Simulation summary

With HSE06, we obtain for HgZn2Se3 (space group Imm2) a calculated minimum direct band gap of 1.36 eV.